kesterite SnBeCu2Se4 was studied in r2SCAN, where its elastic constant (C11) equals 95.1 GPa, its elastic constant (C12) equals 54.4 GPa, its elastic constant (C13) equals 54.5 GPa, its elastic constant (C33) equals 94.3 GPa, its elastic constant (C44) equals 41.9 GPa and its elastic constant (C66) equals 42.4 GPa.
triclinic PaICl6 (P-1, #2) was studied in r2SCAN+rVV10, where its energy above hull equals 32 meV/atom, its cohesive energy equals 3.67 eV/atom, its density equals 3.71 g/cm³ and its formation energy with spin-orbit coupling equals -1.664 eV/atom.
trigonal In2Ni2Mg (P-3m1, #164) was studied in r2SCAN, where its shear modulus equals 50.4 GPa, its Young's modulus equals 129 GPa, its Poisson ratio equals 0.28, its density equals 7.23 g/cm³, its hydrostatic bulk modulus equals 96.0 GPa and its universal anisotropy index equals 0.22.
Within r2SCAN, triclinic Ir4Rh5W (P1, #1) is found to have a calculated band gap with spin-orbit coupling of 0.00 eV.
Within r2SCAN, RuPt4 (I4/m) is found to have a mean interband ε2 from 800 to 2500 nm of 119.
Within r2SCAN, NbO (Pm-3m) is found to have a field gradient Vzz (Nb) of -11.5 ×10²¹ V/m², a field gradient's asymmetry (Nb) of 0.00, a quadrupole coupling size (Nb) of 88.8 MHz, a highest NQR line (Nb) of 14.8 MHz, a field gradient Vzz (O) of -1.61 ×10²¹ V/m² and a field gradient's asymmetry (O) of 0.00.
monoclinic PrBaLiO3 (P2_1/m, #11) was studied in r2SCAN, where its distance to the next valence band equals 0.19 eV.
Within r2SCAN+U+rVV10, Mn(NH3)2I2 (C2/m) is found to have a volume of 15.1 Å³/atom.
monoclinic UPb2KBr8 (P2/m, #10) was studied in r2SCAN+U, where its electrons per atom (filled shells, U 5f) equals 3.2, its band centre from the valence band top (filled shells, U 5f) equals -0.10 eV, its electrons per atom (filled shells, Br 4p) equals 5.4 and its band centre from the valence band top (filled shells, Br 4p) equals -3.13 eV.
Within r2SCAN, YScZr2N4 (Imma) is found to have an elastic constant (C11) of 435 GPa, an elastic constant (C12) of 129 GPa, an elastic constant (C13) of 107 GPa, an elastic constant (C22) of 441 GPa, an elastic constant (C23) of 105 GPa and an elastic constant (C33) of 465 GPa.
Within r2SCAN, tetragonal In3AuK (I4mm, #107) is found to have an interband ε2 (3 eV) of 9.8 and an interband ε2 (5 eV) of 3.4.
Within r2SCAN+U, orthorhombic Cu4BiBa2O8 (Cmmm, #65) is found to have a magnetic moment of 0.00 μB/atom.
orthorhombic MnHf3 (Immm, #71) was studied in r2SCAN, where its permittivity at 633 nm (ε1) equals 7.3 and its permittivity at 633 nm (ε2) equals 23.
monoclinic CoNi5Br12 (C2/m, #12) was studied in r2SCAN+U+rVV10, where its nearest neighbours (Ni–Br) equals 2.55 Å and its nearest neighbours (Co–Br) equals 2.59 Å.
Within r2SCAN+U shifted to the HSE06 gap, monoclinic CrLi4AsO6 (C2, #5) is found to have a refractive index at long wavelengths of 1.87, an electronic permittivity of 3.50, a refractive index at 589 nm of 1.90, a birefringence at long wavelengths of 0.080, a birefringence at 589 nm of 0.088 and a Abbe number of 44.
Within r2SCAN+U, orthorhombic Cr3O8 (Pnnm, #58) is found to have an other spins edge below the valence band top of 0.59 eV and an other spins edge above the conduction band bottom of 0.93 eV.
rhombohedral ZnPt2IrSc4 (R-3m, #166) was studied in r2SCAN, where its bulk modulus equals 136 GPa.
Within r2SCAN+rVV10, C20H14S2 (P-1) is found to have a mean Bader basin volume (C) of 10.9 Å³, a mean Bader basin volume (H) of 6.5 Å³ and a mean Bader basin volume (S) of 28.4 Å³.
Within r2SCAN, Ba4Al3Si (Pmm2) is found to have a formation energy of -0.29 eV/atom.
Within r2SCAN+rVV10, SrAu2SnSe4 (I222) is found to have a bulk over shear modulus of 3.37, a longitudinal sound speed of 2.50 km/s, a transverse sound speed of 1.15 km/s, a mean sound speed of 1.30 km/s, a Debye temperature of 128 K and a minimum lattice thermal conductivity of 0.29 W/(m K).
Within r2SCAN, monoclinic BiIn2La8 (C2/m, #12) is found to have a reflectance (450 nm) of 55 %, a reflectance (550 nm) of 63 %, a reflectance (633 nm) of 65 % and a reflectance (650 nm) of 65 %.
Within r2SCAN, Y3Ag (P4/mmm) is found to have a magnetic moment of 0.57 μB/atom.
Within r2SCAN+rVV10, monoclinic ZrBi2Rb3Te6 (C2/m, #12) is found to have a magnetisation of 0.026 T.
LiInUCl6 (P-31c) was studied in HSE06, where its calculated band gap equals 2.71 eV.